First-principles data

Calculations on MgTbCsTe₃ (Cmcm) with HSE (remark: 4f moments left out) yield a magnetization M of 0.00 μB/atom.